DFT results

With r2SCAN+U, we obtain for WY3O7 [Cmcm, no. 63] a volume of 13.1 Å^3/atom. Calculations on Ti2HfSr4O10 [Cmce, no. 64] with HSE06 yield a magnetic moment of 0.00 Bohr magnetons per atom. With r²SCAN, we obtain for W4HfC5 [P63/mmc, no. 194] a B_0 of 367 GPa. Calculations on SnIn2N2 [P63/mmc, no. 194] with r²SCAN yield a crystallographic density D_x of 7.16 g/cm³, an E_coh of 3.18 eV per atom and a N(E_F) of 0.112 per eV per atom. Calculations on ZnCd8Ag15Ge7BSe32 [P1, no. 1] with HSEsol yield a magnetic moment of 0.00 Bohr magnetons per atom. Calculations on HfPt5Sb2 [I4/mmm] with r²SCAN yield a volume of 20.7 Å^3/atom. With r²SCAN, we obtain for BaCN2(01-12) surface [R-3m, no. 166] an ionization potential (IP) of 3.99 eV. Calculations on Sb2O8STe [P-1, no. 2] with r²SCAN yield a B_0 of 39 GPa. With r2SCAN+rVV10, we obtain for Sn7Hf8CaS24 [Pm, no. 6] a magnetic moment of 0.00 Bohr magnetons per atom. With DD-r2SCANH with spin-orbit coupling, we obtain for MgK2Br4 [I4/mmm, no. 139] a difference between the lowest direct and fundamental band gaps (E_dir − E_g) in DD-r2SCANH of 0.19 eV. Calculations on the (10-12) surface of LaY3Se4 [P63/mmc] with r2SCAN+rVV10 yield a surface formation energy of 0.98 J/m2. Calculations on Ga12RbAs11 [Pm-3n, no. 223] with r2SCAN+rVV10 yield a volume of 25.2 Å^3/atom. With r²SCAN, we obtain for Bi2Ba2O5 [Pnma, no. 62] a magnetic moment of 0.00 Bohr magnetons per atom. Calculations on pyrochlore Ca2Sb2O7 with HSE06, of the electrons alone, at long wavelengths yield a refractive index n of 1.894 and a birefringence of 0.000. Calculations on NiZnLa2O6 [P21/c, no. 14] with HSEsol yield a volume of 11.1 Å^3/atom. Calculations on Cs2Hg [R-3m] with vdW-DF-cx yield a magnetic moment of 0.00 Bohr magnetons per atom. With r²SCAN, we obtain for CuSb [P63/mmc, no. 194] a magnetic moment of 0.00 Bohr magnetons per atom. Calculations on BiMgK [P4/nmm, no. 129] with r²SCAN yield a formation energy from the elements of -0.63 eV per atom. With RPBE, we obtain for the (0001) surface of V13WS26 [P-3] an energy of carbon adsorption with the revised Perdew–Burke–Ernzerhof (RPBE) functional of 3.64 eV. With RPBE, we obtain for BiPt2Y2Sm3 [I-42m, no. 121] (compare: mixture) (remark: 4f levels left out) a RPBE equilibrium volume of 28.21 Å^3/atom and a RPBE enthalpy of formation ΔH_f at 0 K of -0.886 eV per atom. Calculations on MoTaTi2C4 [P63/mmc, no. 194] with r²SCAN yield a formation energy from the elements of -0.74 eV per atom. With r²SCAN, we obtain for keatite SiO2 (element: O) an average screening contribution to the O 1s shift of 3.49 eV. With r2SCAN+U, we obtain for NiMg4O5 [P2/m, no. 10] a maximum local magnetic moment of 1.68 μB, a μ_0M of 0.00 T and an E(lowest non-FM order) − E(FM) of -50 meV per magnetic atom. With HSE06, we obtain for Sn2Ga23As11P12 [P3m1, no. 156] a magnetic moment of 0.00 Bohr magnetons per atom.